{"compound": "Ir", "space_group": "Fm-3m, no. 225", "system": "interstitial iodine diffusion, migrating iodine ejects and replaces a lattice iridium atom, exposed to HI and H2 at 1 bar each, for a hypothetical dilute solution that forms no compound", "method": "RPBE + harmonic transition-state theory on rescaled r2SCAN geometries and vibrations", "remark": "not checked against measurements; the small cell strains the interstitial, raising its energy; the small cell strains the saddle, raising its energy", "common logarithm of the permeability coefficient in atoms per metre per second at 100 °C": -170.2, "common logarithm of the permeability coefficient in atoms per metre per second at 400 °C": -86.8, "common logarithm of the permeability coefficient in atoms per metre per second at 800 °C": -48.0}
{"compound": "Nb", "space_group": "Im-3m, no. 229", "system": "interstitial hydrogen diffusion, over-barrier hopping only, P_H2 = 1 bar, extrapolated from the dilute limit, compound precipitation ignored", "method": "PBEsol + harmonic transition-state theory on rescaled r2SCAN geometries and vibrations", "remark": "the same calculation in r2SCAN missed its lab check on activation energies; rough, as the barrier is comparable to kT; beyond the dilute limit, so only a formal value", "common logarithm of the permeability coefficient in atoms per metre per second at 100 °C": 23.9, "common logarithm of the permeability coefficient in atoms per metre per second at 400 °C": 21.8, "common logarithm of the permeability coefficient in atoms per metre per second at 800 °C": 20.9}
{"compound": "Ta", "space_group": "Im-3m, no. 229", "system": "interstitial chlorine diffusion, Cl2 pressure of 1 bar, dilute limit assumed, compound phases excluded", "method": "r2SCAN+rVV10 + harmonic transition-state theory on rescaled r2SCAN geometries and vibrations", "remark": "not checked against measurements", "common logarithm of the permeability coefficient in atoms per metre per second at 100 °C": -15.5, "common logarithm of the permeability coefficient in atoms per metre per second at 400 °C": -0.8, "common logarithm of the permeability coefficient in atoms per metre per second at 800 °C": 6.0}
{"compound": "Mo2C", "space_group": "Pbcn", "system": "H migration by the interstitial mechanism, no tunneling, in the fastest direction, along [001], under 1 bar of H2, as if the solution stayed dilute and no compound formed", "method": "r2SCAN+rVV10 + harmonic transition-state theory on rescaled r2SCAN geometries and vibrations", "remark": "not checked against measurements", "common logarithm of the permeability coefficient in atoms per metre per second at 100 °C": 8.7, "common logarithm of the permeability coefficient in atoms per metre per second at 400 °C": 13.3, "common logarithm of the permeability coefficient in atoms per metre per second at 800 °C": 15.4}